First-principles data

Compound & System & Theory & Remark & Result \\
\hline
Rh (fcc) sigma-9 (221)[1$\bar{1}$0] symmetric tilt boundary containing Co & replacing rhodium 1.7 Å from the grain-boundary plane, one solute atom for every 0.87 nm² & r²SCAN & this method missed its lab check & solute binding energy relative to a substitutional site in bulk Rh, negative if bound 0.00 eV \\
gas-phase EI fragmentation pathway AsH(NH$_2$) + e⁻ → As(NH$_2$) + H⁺ + 2e⁻ & - & r2SCAN-D4//ωB97X-D3(BJ) & not checked against measurements; a ground state's spin is unsure & thermochemical reaction threshold ΔE(0 K) 16.49 eV \\
reaction Ru(dmpd)2* → Ru(CH3C(CH)CHC(CH2)CH3)(dmpd)* + H* on Ru(0001) precovered with 5.0 H per nm² & 1.59 nm² cell, dmpd: 2,4-dimethylpentadienyl & harmonic transition-state theory on rev-vdW-DF2 & this method missed its lab check on clean surfaces' barriers; the search may have missed a lower arrangement of the layer; the barrier may be too low, as DFT didn't follow the whole path; any barrier to entering the layer is left out; no saddle, as the path falls straight to the products; may be too fast, as any rise to the separated fragments isn't counted & log10 of the unblocked reaction probability per gas-surface encounter at 300 °C (no blocking by the layer) 0.0 \\
W–ring bond cleavage in adsorbed W(cyclo[CCHCHCHCH]) on W(110), giving W* and cyclo[CCHCHCHCH]* & - & RPBE//rev-vdW-DF2 & this method puts whole depositions too far uphill & reaction energy relative to isolated adsorbed species, without coadsorbate interactions -0.01 eV \\